the niobium iridium antimonide Nb4Ir5Sb5 (space group I-4) was studied in DFT (r2SCAN), where its average atomic basin volume of niobium from Bader analysis equals 14.5 Å3, its average atomic basin volume of iridium from Bader analysis equals 24.0 Å3 and its average atomic basin volume of antimony from Bader analysis equals 23.4 Å3.